DFT (r2SCAN) run on Mg segregated at the Σ7 (321)[-111] symmetric tilt grain boundary in fcc Rh, Rh substitutional site, 1.9 Å off the boundary plane, 1 solute/0.81 nm² (remark: this method missed its lab check) finished: segregation energy from substitutional solution in bulk rhodium (negative when the solute is bound) = -0.18 eV